Simulation summary

## AuN2Te (space group #2)
r2SCAN+D3(BJ) results
lattice parameter a: 3.939 Å
lattice parameter b: 6.468 Å
length of lattice vector c: 8.163 Å
ρ: 5.704 g/cc
average nearest-neighbor distance: 1.851 Å
average distance d_avg from Te to the 3 nearest atoms: 2.633 Å

## Ti2GaC MAX phase (space group #194), vanadium-for-titanium substitution, site fraction 1/16
DFT (LDA) results
average DOS within approximately ±0.4 eV of the Fermi level: 0.398 states/eV per atom

## Cu2GeS2Se (space group #44), magnesium-for-copper substitution, site fraction 1/10
r2SCAN+rVV10 results
average DOS within approximately ±0.4 eV of the Fermi level: 0.105 states/eV per atom

## InSiTe3 (space group P-31m)
rev-vdW-DF2 results
V/N: 31 Å3/atom

## Hf2Zr2NbS10 (space group #156), neutral missing sulfur atom (site 1 of 10), 45-site supercell
rVV10 results
average DOS within approximately ±0.4 eV of the Fermi level: 0.376 states/eV per atom

## ZrFe6P4 (space group #187), neutral phosphorus on the iron site (11-fold site), 33-atom supercell, elemental reference states
r2SCAN-L results
remark: doubtful: it includes the strain energy of another functional's geometry
defect formation enthalpy ΔH_f: 2.5 eV

## CePtSi (100) surface (space group #109), 10.2-Å-thick slab
GAM results
remark: doubtful: it includes the strain energy of another functional's geometry
surface energy: 1.2 J/m2

## CdIn2GeN4 (space group I-42m), neutral N vacancy, 32-atom cell, from the pure elements
DFT (PBEsol) results
defect formation enthalpy ΔH_f: 1.8 eV

## D019 Mg3Y, manganese-for-magnesium substitution, site fraction 1/18
HISS results
average DOS within approximately ±0.4 eV of the Fermi level: 0.583 states/eV per atom
spin polarization P close to the Fermi level: -0.20 %
total spin magnetic moment of the cell: 3.798 Bohr magnetons
maximum local spin moment: 4.816 Bohr magnetons

## TlCdInBr6 (11-20) surface (space group #149), 7.0-Å-thick slab
hybrid DFT (HSE06) results
calculated minimum vertical band gap: 4.041 eV

## Ni4Cu3Al7 (space group Amm2), Cd substituting for Cu (site 2 of 3), 16.7% Cd
DFT (r2SCAN) results
average DOS within approximately ±0.4 eV of the Fermi level: 0.272 states/eV per atom

## Ti2AgAl3 (11-20) surface (space group #156), 7.3-Å-thick slab
hybrid DFT (HSE06) results
average DOS within approximately ±0.2 eV of the Fermi level: 0.486 states/eV per atom

## Ti3Nb2Ru6Al (space group Pmm2)
HISS results
remark: doubtful: the average over energy may be far from the value at the Fermi level itself, and can even change the other way
average DOS within approximately ±0.4 eV of the Fermi level: 0.193 states/eV per atom

## LaPd2Ge (space group Pnma), Cu substituting for Pd, 1 in 16
r2SCAN+SOC results
remark: doubtful: it includes the strain energy of another functional's geometry
substitution energy: 1.1 eV

## SrCaAg2 (space group #123), potassium-for-strontium substitution, site fraction 1/8
hybrid DFT (HSE06) results
substitution energy: 0.8 eV

## Rb2As3 (space group Fmmm), neutral Rb vacancy (10-fold site), 30-atom cell, As-rich
DFT (r2SCAN) results
defect formation enthalpy ΔH_f: 0.8 eV

## alpha-TiCr2, tin-for-titanium substitution, site fraction 1/8
BLYP results
average DOS within approximately ±0.4 eV of the Fermi level: 0.852 states/eV per atom

## TaPd2, slab cut parallel to the (001) plane, thickness ≈ 12 Å
DFT (r2SCAN) results
work function Φ: 5.1 eV

## La6Al2O (space group #225), neutral lanthanum on the aluminum site, 36-site supercell
DFT (r2SCAN) results
average outward breathing displacement of the defect's nearest neighbours: 0.062 Å
largest displacement of a host atom: 0.158 Å

## Ag5In2Sn2 (010) surface (space group #2), 15.2-Å-thick slab
HISS results
average DOS within approximately ±0.2 eV of the Fermi level: 0.312 states/eV per atom

## TiRh5As (space group #123), neutral rhodium on the titanium site, 28-atom supercell, elemental reference states
hybrid DFT (HSE06) results
remark: doubtful: it includes the strain energy of another functional's geometry
defect formation enthalpy ΔH_f: 4.0 eV

## Ir7Ga (space group Fm-3m), neutral Ga vacancy, 32-atom cell
DFT (r2SCAN) results
average outward breathing displacement of the defect's nearest neighbours: -0.039 Å
largest displacement of a host atom: 0.039 Å

## Pd2GeO6 (space group #12), 2D form, 2L
HLE16 results
calculated bandgap: 1.5 eV

## Y2Pd4CuGa3 (space group C222), Ag substituting for Pd (site 2 of 3), 1 in 12
DFT (PBEsol) results
remark: doubtful: it relaxed to a cell whose proportions differ from the given one's by over 8%
average DOS within approximately ±0.4 eV of the Fermi level: 0.528 states/eV per atom

## Mg6In2N (space group #123), aluminum-for-indium substitution, site fraction 1/8
r2SCAN+D3(BJ) results
average DOS within approximately ±0.4 eV of the Fermi level: 0.289 states/eV per atom

## Sn3Pt2S8Se2 (space group P3m1), neutral S vacancy (site 4 of 8), 60-atom cell
r2SCAN+D3(BJ) results
calculated maximum bandgap in the neighbourhood of the Fermi energy: 0.394 eV
calculated HOMO-LUMO energy gap ΔE_HL: 0.394 eV

## Ca2Al2Se5 (space group P-3m1), neutral Se vacancy (6-fold site), 36-atom cell
DFT (LDA) results
calculated maximum bandgap in the neighbourhood of the Fermi energy: 0.731 eV
calculated HOMO-LUMO energy gap ΔE_HL: 0.000 eV

## Mg8PSe7 (space group #8), widely separated impurity pair
hybrid DFT (HSE06) results
calculated maximum bandgap in the neighbourhood of the Fermi energy: 1.753 eV
calculated HOMO-LUMO energy gap ΔE_HL: 1.384 eV
total spin magnetic moment of the cell: 2 Bohr magnetons
maximum local spin moment: 0.496 Bohr magnetons
binding energy E_b of the defect pair (negative for attraction): -0.036 eV

## Ga4Al4As7Sb (space group #8), neutral missing arsenic atom (site 7 of 7), 32-atom supercell, elemental reference states
r2SCAN+D4 results
remark: doubtful: it includes the strain energy of another functional's geometry
defect formation enthalpy ΔH_f: 4.1 eV

## Fe5Sn (space group #164)
DFT (r2SCAN) results
magnetic moment per atom: 2.2 Bohr magnetons per atom

## Ca2CuZn4Ge3 (space group #21), arsenic-for-germanium substitution (4-fold site), site fraction 1/9
DFT (r2SCAN) results
substitution energy: -0.2 eV

## Co3Pd, (0001) film, about 8 Å thick
hybrid DFT (HSE06) results
calculated bandgap: 0.0 eV